DFT results

Within DFT (r2SCAN), testibiopalladite (PdSbTe) is found to have a unscreened plasma energy of free electrons of 3.70 eV, a lowest plasmon of 17.44 eV, a sunlight absorbed by an opaque piece of 43 %, a daylight through a 10 nm film of 20 % and a mean interband ε2 from 800 to 2500 nm of 31.

Li12Mg3Si4 in I-43d was studied in DFT (r2SCAN), where its quadrupole coupling size (Mg) equals 2.48 MHz, its highest NQR line (Mg) equals 0.745 MHz, its field gradient Vzz (Si) equals -0.74 ×10²¹ V/m² and its field gradient's asymmetry (Si) equals 0.00.

Within DFT (r2SCAN), Th3As2N2 in C2/m is found to have an electron density of states mass of 0.51 m_e, an effective density of conduction states at 300 K of 9.2e+18 per cm³, a distance to the next conduction band of 1.08 eV, a hole mass of 0.55 m_e, a hole density of states mass of 1.0 m_e and an effective density of valence states at 300 K of 2.5e+19 per cm³.

RbNa2PuI6 (rubidium sodium plutonium iodide) in R3 was studied in r2SCAN+rVV10, where its distance to the next valence band of its spin equals 0.15 eV and its distance to the valence top of the other spin equals 0.91 eV.

Within DFT (r2SCAN), the Y-Au-Ga compound Y2AuGa2 in C2/m is found to have an elastic constant (C11) of 157 GPa, an elastic constant (C12) of 55.6 GPa, an elastic constant (C13) of 51.3 GPa, an elastic constant (C22) of 163 GPa, an elastic constant (C23) of 58.3 GPa and an elastic constant (C33) of 136 GPa.

ZnTe6O13 in R-3 was studied in DFT (r2SCAN), where its hole mass (in the ab plane) equals 3.6 m_e and its hole mass (along c) equals 9.9 m_e.

Within DFT (r2SCAN), Y5Tc2O12 (yttrium technetium oxide) in C2/m is found to have an electron mass (along b) of 14 m_e, an electron mass (at 3° from a) of 21 m_e and an electron mass (at 3° from the normal to the ab plane) of 34 m_e.

the Sc-Co-Sn compound Sc12Co6Sn in Im-3 was studied in DFT (r2SCAN), where its states at the Fermi level per eV per atom of its element (Sc 3d) equals 0.37, its states at the Fermi level per eV per atom of its element (Co 3d) equals 0.27, its states at the Fermi level per eV per atom of its element (Sn 5s) equals 0.004 and its states at the Fermi level per eV per atom of its element (Sn 5p) equals 0.088.

Within r2SCAN+rVV10, Eu2PI in R-3m is found to have a bulk modulus of 36 GPa.

Within DFT (r2SCAN), the Pd-Zn-Al compound Pd2Zn6Al in C2/m is found to have a mean Bader charge (Pd) of -0.95 e, a mean Bader charge (Zn) of 0.05 e and a mean Bader charge (Al) of 1.59 e.

Ba2SnTe5 (barium tin telluride) in Pnma was studied in r2SCAN+rVV10, where its bulk modulus equals 30 GPa.

Within DFT (r2SCAN), the Sr-Ca-Al compound Sr3Ca2Al9 in R-3m is found to have a permittivity at 633 nm (ε1) of 0.52 and a permittivity at 633 nm (ε2) of 20.